EV93 gives an Al_Hg center (site 2 of 2) in ordered Hg0.25Zn0.75Se [#8] (with 16.7% aluminum) a computed largest energy gap near the Fermi level of 1.199 eV and a computed HOMO-LUMO energy gap ΔEHL of 0.000 eV. optPBE-vdW predicts that the Na2CrO4(100) surface [#121] (t_film = 8.3 Å) has a computed energy gap of 2.70 eV. DFT-PBEsol predicts that a neutral Ti vacancy in TiMnPd6 [P4/mmm] (32-atom cell) has a density of states within about 0.4 eV of the Fermi energy of 0.871 states/eV per atom, a spin polarisation of the electronic states near the Fermi level of 8.54 %, a net spin magnetisation per cell of 16.59 μ_B and a largest single-site spin moment (m_max) of 3.837 μ_B. DFT-PBEsol gives KNaPuCl6 [#8] (remark: doubtful: the cell and its end members may not have kept one structure) a mixing energy relative to K2PuCl6 and Na2PuCl6 in the C2/m structure of 8.487 meV per atom. DFT-r2SCAN gives Li substituting for Fe in Co2FeSi [Fm-3m] (1 in 8) a density of states within about 0.4 eV of the Fermi energy of 0.186 states/eV per atom, a net spin magnetisation per cell of 41 μ_B and a largest single-site spin moment (m_max) of 3.019 μ_B. HSE12s gives the Ag2GeSTe2(010) surface [#36] (t_film = 3.6 Å) a computed energy gap of 2.30 eV. DFT-r2SCAN gives a neutral Ta_Hf center in HfTa2Nb2 [#166] (35-atom simulation cell) a density of states within about 0.4 eV of the Fermi energy of 1.303 states/eV per atom. MGGAC gives a neutral Li interstitial in Y4ScP5 [I4/m] (30-atom cell) a density of states within about 0.4 eV of the Fermi energy of 0.110 states/eV per atom. r2SCAN+SOC gives a neutral V_As center in a sheet of AsP (32-atom cell, P-rich growth conditions) (remark: doubtful: it includes the strain energy of another functional's geometry) an E_f of 3.11 eV. DFT-PBEsol gives an As_S center in a sheet of Cu2VS4 (substituted fraction x = 1/16) a density of states within about 0.4 eV of the Fermi energy of 0.351 states/eV per atom. DFT-r2SCAN predicts that the FeRh5Pt4(110) surface [#123] (t_film = 7.7 Å) (remark: not the ground state) has a density of states within about 0.2 eV of the Fermi energy of 1.413 states/eV per atom, a spin polarisation of the electronic states near the Fermi level of -1.77 % and a largest single-site spin moment (m_max) of 3.489 μ_B. SevenNet-0+D3(BJ) (machine-learned potential) predicts that Mg3ZnHf4N8 [#5] has a shear modulus (VRH average) of 58.92 GPa, a VRH-averaged elastic modulus E of 156.4 GPa, a maximum zone-centre phonon frequency ω_max of the modelled cell of 719.6 1/cm, a mixing energy relative to ZnHfN2 and MgHfN2 in the I-42d structure of 1.987 meV per atom, a Poisson's ratio (Voigt–Reuss–Hill average) of 0.328 and a longitudinal sound velocity vl (polycrystalline) of 5.649 km/s. DFT-PBEsol gives a Sr_Nb center in Nb3Ir [#223] (substituted fraction x = 1/24) a density of states within about 0.4 eV of the Fermi energy of 0.760 states/eV per atom. DFT-PBEsol gives K2HfH4F2 [Amm2] a computed energy gap of 3.66 eV. PET-OMat-S (machine-learned potential) predicts that the CoAlF6(10-10) surface [#148] (t_film = 7.2 Å) has a surface energy γ of 0.52 J/m^2. DFT-HSE06 gives Hg2Mg2Zn2SSe5 [#8] a cell volume per atom of 25.6 Å3/atom. DFT-HSE06 gives a neutral V_Au center (4-fold site) in La2RhAu3Zn4 [#115] (30-atom cell, μi = μi(pure element)) (remark: doubtful: it includes the strain energy of another functional's geometry) an E_f of 1.03 eV. DFT-r2SCAN gives the Rb2HgGeSe4(001) surface [#121] (t_film = 17.3 Å) a computed energy gap of 0.00 eV. DFT-r2SCAN gives the (11-20) surface of Co2NiAl4 [R3m] (4.1 Å film) a magnetization M of 0.48 μ_B/atom. DFT-HSE06 predicts that a S_O center in Li5AuO4 [#12] (substituted fraction x = 1/16) has a computed largest energy gap near the Fermi level of 3.500 eV and a computed HOMO-LUMO energy gap ΔEHL of 3.500 eV. HSEsol predicts that Sr3Au2Ga4 [C2/m] has a density of states within about 0.2 eV of the Fermi energy of 0.420 states/eV per atom. BLYP predicts that the CoAl3(10-10) surface [#164] (t_film = 14.6 Å) (remark: doubtful: it includes the strain energy of another functional's geometry) has a surface energy γ of 0.41 J/m^2. TASK predicts that the ordered BaSe0.5Te0.5(001) surface [#59] (t_film = 9.6 Å) has a conduction band minimum below the vacuum level of 1.31 eV. r2SCAN-L gives a Pd_Nb center in ferroelectric LiNbO3 [#161] (substituted fraction x = 1/8) (remark: doubtful: it includes the strain energy of another functional's geometry) a substitution energy of 10.22 eV.